Q: What does r2SCAN+U give for O3-LiVO2?
A: The bulk modulus is 130 GPa.